{"compound": "InGaZnO4 (amorphous, low density, 4.75 g/cm³)", "system": "O atom (neighbours Ga at 1.85 Å (which has 4 O), Ga at 1.88 Å (4 O), In at 2.20 Å (6 O)), defect-free, quenched sample 6, 1 eV broadening, energy scale calibrated to ZnO's measured peak", "method": "LAK with a full core hole on r2SCAN geometries", "remark": "such values missed their lab check; a learned potential made the glass", "oxygen K-edge XAS onset (0.25 Mb cross-section threshold) [eV]": 532.26, "O K-edge absorption centroid position in the 528–548 eV window [eV]": 538.44, "X-ray absorption peak energy Ep (O K edge, 1st of 2 peaks) [eV]": 535.5, "energy of the 2nd of 2 peaks in the O K-edge XANES [eV]": 539.3}